DFT results

| crystal | symmetry | method | remark | formation energy [eV/atom] | measured |
|---|---|---|---|---|---|
| VSiTe | P4/nmm | rMS-RPBEl | doubtful: it includes the strain energy of another functional's geometry | -0.32 | - |
| ZnO | Pbca, #61 | vdW-DF2 | doubtful: it includes the strain energy of another functional's geometry | -1.64 | ZnO (zincite, P63mc): formation enthalpy -348.3 kJ/mol, or -1.805 eV/atom (298 K) |